Crystal & Symmetry & Case & Theory & Result \\
\hline
hexagonal intermetallic Re3Mn & P6_3/mmc, #194 & - & Meep, on r2SCAN & wire-grid extinction ratio at 365 nm 40.5 dB; wire-grid transmittance at 365 nm 66 % \\
orthorhombic CaNi2O3(O2) & Pmmn, #59 & - & Meep, on r2SCAN+U with the gap of HSE06 & wire-grid extinction ratio at 365 nm 8.0 dB; wire-grid transmittance at 365 nm 74 % \\
cubic intermetallic ScTiRuIr & F-43m, #216 & - & Meep, on r2SCAN & wire-grid extinction ratio at 365 nm 44.2 dB; wire-grid transmittance at 365 nm 62 % \\
tetragonal molybdenum disilicide & - & - & Meep, on r2SCAN & wire-grid extinction ratio at 365 nm 50.2 dB; wire-grid transmittance at 365 nm 51 % \\
hexagonal CuTaSe2 (copper tantalum selenide) & P6_3mc, #186 & - & Meep, on r2SCAN & wire-grid extinction ratio at 365 nm 26.7 dB; wire-grid transmittance at 365 nm 66 % \\
ZnSiBi2 & I-42d & - & Meep, on r2SCAN+rVV10 & wire-grid extinction ratio at 365 nm 42.0 dB; wire-grid transmittance at 365 nm 62 % \\
tetragonal HfTaGe2As2 & P4mm, #99 & gap: HSE06, wavelength: 365, period: 100, width: 30, height: 150 & Meep, on PBEsol & wire-grid extinction ratio at 365 nm 46.3 dB; wire-grid transmittance at 365 nm 61 % \\
tetragonal intermetallic W5NiIr4 & P4/m, #83 & - & Meep, on r2SCAN & wire-grid extinction ratio at 365 nm 41.0 dB; wire-grid transmittance at 365 nm 65 % \\
monoclinic Ca3Mg2Al4Si4P2 & C2/m, #12 & - & Meep, on r2SCAN with the gap of HSE06 & wire-grid extinction ratio at 365 nm 65.4 dB \\
tetragonal HfZrCo2Sb2 (hafnium zirconium cobalt antimonide) & P-4m2, #115 & - & Meep, on r2SCAN with the gap of HSE06 & wire-grid extinction ratio at 365 nm 47.4 dB; wire-grid transmittance at 365 nm 60 % \\
CuPd3O4 & Cmmm & - & Meep, on r2SCAN+U & wire-grid extinction ratio at 365 nm 19.0 dB; wire-grid transmittance at 365 nm 66 % \\
half-Heusler HfIrBi & F-43m & - & Meep, on r2SCAN & wire-grid extinction ratio at 365 nm 53.3 dB; wire-grid transmittance at 365 nm 56 % \\